Calculated properties

r²SCAN on r²SCAN+rVV10 geometries run on aminated monoclinic HfO₂(001) (bridging NH₂: 3.8 nm⁻², bridging OH: 3.8 nm⁻²), O atom (bonded to C, and to Hf of the surface; accepting an H bond from O) of intact adsorbed acetylacetone (enol), at a coverage of 0.95/nm² (remark: the surface is metastable, as it has a lower form; at best metastable, as a reacted form is lower) finished: net Bader charge of the oxygen atom in the ground state = -1.24 e, O Bader charge (core-hole state, incl. hole charge) = -0.75 e, extra electrons in the adsorbate's Bader volumes with the core hole relative to the ground state (overestimate of charge transfer) = 0.13
r²SCAN on r²SCAN+rVV10 geometries run on clean anatase TiO₂(101), surface O atom (bonded to 3 Ti, and to Hf of the adsorbate; 0.8 Å below the adsorbate-free surface's top heavy atom) beside intact adsorbed HfCl4, at a coverage of 0.86/nm² finished: net Bader charge of the oxygen atom in the ground state = -1.21 e, O Bader charge (core-hole state, incl. hole charge) = -0.79 e
DFT (r2SCAN) run on HZO (Pc), defect pair of a substitutional carbon impurity at the oxygen site and a substitutional lanthanum impurity at the zirconium site, polar orthorhombic, layer-by-layer Hf/Zr ordering on (001), defect charge +1, O site (nearest neighbors: 2 Hf at 2.13–2.25 Å, 2 Zr at 2.13–2.26 Å) finished: Bader atomic charge at a single O site (distance to defect centre: 4.6 Å) = -1.30 e, Bader atomic charge at a single Hf site (distance to defect centre: 4.9 Å) = 2.66 e, Bader atomic charge at a single O site (distance to defect centre: 5.0 Å) = -1.36 e
r²SCAN on r²SCAN+rVV10 geometries run on Ir(111) slab with a p(2×2) array of O adatoms in threefold fcc positions (¼ monolayer), surface O atom (bonded to Ir, and to Ti of the adsorbate; 0.8 Å above the adsorbate-free surface's top heavy atom) beside reacted TiI4 (split into I3Ti (on Ir and O) and I (on Ir)), at a coverage of 0.98/nm² (remark: other products may be lower) finished: net Bader charge of the oxygen atom in the ground state = -0.92 e, O Bader charge (core-hole state, incl. hole charge) = -0.65 e
r²SCAN on r²SCAN+rVV10 geometries run on fluorinated wurtzite ZnO(101̄0) with 11.9 F per nm², surface O atom (bonded to 2 Zn, and to Cl of the adsorbate; 1.6 Å below the adsorbate-free surface's top heavy atom) beside reacted ClF3 (split into ClF2 (on O and Zn) and F (on Zn)), at a coverage of 0.75/nm² (remark: the surface is metastable, as it has a lower form; other products may be lower) finished: net Bader charge of the oxygen atom in the ground state = -0.87 e
DFT (r2SCAN) run on rutile germanium dioxide (P4₂/mnm), substitutional mercury impurity at the germanium site, charge state -2 finished: avg. Bader charge (2 O sites, 2.1 Å from defect center) = -1.24 e, avg. Bader charge (4 O sites, 2.2 Å from defect center) = -1.28 e, avg. Bader charge (2 Ge sites, 2.9 Å from defect center) = 2.61 e, avg. Bader charge (4 O sites, 3.3 Å from defect center) = -1.30 e, avg. Bader charge (2 Ge sites, 3.4 Å from defect center) = 2.59 e, Bader atomic charge at a single Ge site (distance to defect centre: 3.5 Å) = 2.59 e
r²SCAN on r²SCAN+rVV10 geometries run on (0001)-oriented β-Si₃N₄ with surface concentrations of 6.0 × 10¹⁴ OH/cm² and 6.0 × 10¹⁴ NH/cm², surface O atom (bonded to Si, and to Hf of the adsorbate; 0.2 Å above the adsorbate-free surface's top heavy atom) beside reacted HfCp(NMe2)3 (turned into C11H24HfN3 (with H from the slab, on O)), at a coverage of 0.67/nm² (remark: the surface is metastable, as it has a lower form; other products may be lower) finished: net Bader charge of the oxygen atom in the ground state = -1.54 e, O Bader charge (core-hole state, incl. hole charge) = -0.89 e
r²SCAN on r²SCAN+rVV10 geometries run on surface-hydroxylated (0001) α-Al₂O₃ (areal density of bridging OH = 15.3 nm⁻²), O atom (in a molecule with no bond to the surface; bonded to C; accepting 2 H bonds from O) of intact adsorbed 2,2,6,6-tetramethyl-3,5-heptanedione (enol), at a coverage of 0.73/nm² finished: net Bader charge of the oxygen atom in the ground state = -1.19 e, O Bader charge (core-hole state, incl. hole charge) = -0.72 e, extra electrons in the adsorbate's Bader volumes with the core hole relative to the ground state (overestimate of charge transfer) = 0.07
r²SCAN on r²SCAN+rVV10 geometries run on hydroxylated α-cristobalite SiO₂(101) (single silanols, 4.9 OH/nm²), surface O atom (bonded to Si, and to Si of the adsorbate; 0.3 Å below the adsorbate-free surface's top heavy atom) beside the adsorbed product of the step O-Si(OEt)3* → O-SiH(OEt)2* + MeCH=O (earlier: Si(OEt)4 binds at O-H and loses OEt as EtOH), at a coverage of 0.61/nm² (remark: the product may have lower forms) finished: net Bader charge of the oxygen atom in the ground state = -1.63 e, O Bader charge (core-hole state, incl. hole charge) = -0.91 e
DFT (r2SCAN) run on hexagonal lanthanum oxide (P3̄m1), substitutional germanium impurity at the lanthanum site, charge -3, atom: O with 3 La at 2.28 to 2.33 Å, 2.5 Å from the defect finished: net Bader charge on O in the ground state = -1.34 e, defect-induced change in the Bader charge on oxygen = 0.03 e
DFT (r2SCAN) run on rock-salt magnesium oxide, defect pair of a substitutional boron impurity at the magnesium site and a substitutional titanium impurity at the magnesium site, charge state +3 finished: avg. Bader charge (2 O sites, 1.6 Å from defect center) = -1.44 e, Bader atomic charge at a single O site (distance to defect centre: 1.9 Å) = -1.66 e, Bader atomic charge at a single O site (distance to defect centre: 2.5 Å) = -1.54 e, avg. Bader charge (3 O sites, 2.7 Å from defect center) = -1.65 e, Bader atomic charge at a single O site (distance to defect centre: 2.9 Å) = -1.52 e, avg. Bader charge (2 Mg sites, 3.6 Å from defect center) = 1.66 e
r²SCAN on r²SCAN+rVV10 geometries run on hydroxylated rutile-phase SnO₂(110) with 4.7 on-top OH and 4.7 bridging OH per square nanometre, surface O atom (bonded to H and Sn, and to Ga of the adsorbate; level with the adsorbate-free surface's top heavy atom; one of 2 alike) beside the adsorbed product of the step O-H* + O-GaMe2* → (O)2GaMe* + CH4 (earlier: GaMe3 binds at O-H and loses Me as CH4), at a coverage of 0.78/nm² (remark: the product may have lower forms) finished: net Bader charge of the oxygen atom in the ground state = -1.26 e, O Bader charge (core-hole state, incl. hole charge) = -0.87 e, spread of the O 1s initial-state shifts across like atoms (highest minus lowest) = 0.14 eV
r²SCAN on r²SCAN+rVV10 geometries run on (2×2)-O/Ru(0001) (0.25 ML, hcp hollow), O atom (bonded to S, and to Ru of the surface) of intact adsorbed SOCl2, at a coverage of 0.99/nm² (remark: at best metastable, as a reacted form is lower) finished: net Bader charge of the oxygen atom in the ground state = -1.21 e, O Bader charge (core-hole state, incl. hole charge) = -0.77 e, extra electrons in the adsorbate's Bader volumes with the core hole relative to the ground state (overestimate of charge transfer) = 0.72
DFT (r2SCAN) run on cubic yttrium oxide (Ia3̄), defect pair of a substitutional germanium impurity at the yttrium site and a missing oxygen atom, charge state +1, at the Y site coordinated by 6 O at 2.25–2.33 Å finished: Bader atomic charge at a single O site (distance to defect centre: 2.5 Å) = -1.42 e, Bader atomic charge at a single O site (distance to defect centre: 2.6 Å) = -1.42 e, avg. Bader charge (3 O sites, 2.8 Å from defect center) = -1.42 e, avg. Bader charge (2 Y sites, 2.9 Å from defect center) = 2.16 e, Bader atomic charge at a single Y site (distance to defect centre: 3.1 Å) = 2.14 e, Bader atomic charge at a single O site (distance to defect centre: 3.3 Å) = -1.48 e
r²SCAN on r²SCAN+rVV10 geometries run on clean Pd(111) surface, O atom (bonded to H and C) of intact adsorbed acetic acid, at a coverage of 0.95/nm² finished: net Bader charge of the oxygen atom in the ground state = -1.23 e, O Bader charge (core-hole state, incl. hole charge) = -0.79 e, extra electrons in the adsorbate's Bader volumes with the core hole relative to the ground state (overestimate of charge transfer) = 0.50
DFT (r2SCAN) run on monoclinic zirconia, defect pair of a substitutional carbon impurity at the oxygen site and a substitutional calcium impurity at the zirconium site, charge state -2, at the O site coordinated by 3 Zr at 2.05–2.16 Å finished: Bader charge of one O atom 2.9 Å from the defect center (lower value of the 2 types at that distance) = -1.29 e, Bader charge on a single O atom at 2.9 Å from the defect centre, the higher of 2 distinct values there = -1.19 e, avg. Bader charge (2 O sites, 3.3 Å from defect center) = -1.34 e, Bader atomic charge at a single O site (distance to defect centre: 3.5 Å) = -1.35 e, Bader atomic charge at a single Zr site (distance to defect centre: 3.7 Å) = 2.55 e, avg. Bader charge (2 O sites, 3.9 Å from defect center) = -1.35 e
r²SCAN on r²SCAN+rVV10 geometries run on Si0.5Ge0.5(100)-(2×1), with one Cl on each dimer atom, O atom (bonded to 2 Si of the surface) of reacted N2O (split into N2 (with no bond to the surface) and O (on Si)), coverage 0.82 per nm² (remark: one random arrangement of the alloy; other products may be lower) finished: net Bader charge of the oxygen atom in the ground state = -1.64 e, O Bader charge (core-hole state, incl. hole charge) = -0.97 e, extra electrons in the adsorbate's Bader volumes with the core hole relative to the ground state (overestimate of charge transfer) = 0.33
r²SCAN on r²SCAN+rVV10 geometries run on F/Si(100)-(2×1) (1 ML, one F per dimer atom), O atom (in CO2; bonded to C) of reacted CO2 (inserted into a surface Si-Si bond), at a coverage of 0.85/nm² (remark: other products may be lower) finished: net Bader charge of the oxygen atom in the ground state = -1.09 e
r²SCAN on r²SCAN+rVV10 geometries run on bare In₀.₅Ga₀.₅As(110) surface, O atom (bonded to H and C) of intact adsorbed acetic acid, at a coverage of 0.69/nm² (remark: the alloy is an ordered stand-in) finished: net Bader charge of the oxygen atom in the ground state = -1.21 e